{"formula": "ZrTi3Mn8", "sg": "P3m1", "case": "(01-11) surface plane, spin-unpolarized", "xc": "DFT (PBEsol)", "γ_surf [J/m2]": 3.2}
{"formula": "FeB2", "sg": "P63/mmc", "xc": "DFT (r2SCAN)", "G [GPa]": 190, "elastic modulus [GPa]": 460}
{"formula": "CuZrO3", "sg": "P21/c", "xc": "DFT (r2SCAN)", "calculated direct gap E_g^dir [eV]": 1.34}
{"formula": "K2LiAs3O9", "sg": "Pn-3", "xc": "hybrid DFT (HSE06)", "calculated direct gap E_g^dir [eV]": 3.87}
{"formula": "Fe2AlSn", "sg": "P-3m1", "xc": "DFT (r2SCAN)", "volume [Å^3/atom]": 16}
{"formula": "BaMoO3", "sg": "P63/mmc", "xc": "DFT (r2SCAN)", "crystal density [g/cm^3]": 6.85, "formation energy with respect to competing phases [meV/atom]": 20, "E_coh [eV/atom]": 5.86, "Fermi-level density of states [per eV per atom]": 0.28, "lab value": "BaMoO3 (perovskite type, Pm-3m): density 7.079 g/cm³ (X-ray cell volume)"}
{"formula": "famatinite-type InGa3N4", "case": "light: 520, lifetime: 1, gap: HSE06, bands: semilocal", "xc": "a photovoltaic cell's simulation (drift-diffusion, with HSE06's gap and AMSET on r²SCAN's bands)", "power conversion efficiency under 520 nm laser illumination [%]": 61.6, "open-circuit voltage (V_OC) at a laser wavelength of 520 nm [V]": 1.72, "short-circuit current density J_sc normalized to laser irradiance at 520 nm [mA/W]": 406, "J–V curve fill factor at a laser wavelength of 520 nm [%]": 89}
{"formula": "CrTc2O2F7", "sg": "C2/c", "xc": "r²SCAN+U", "crystal density [g/cm^3]": 4.56, "formation energy with respect to competing phases [meV/atom]": 3}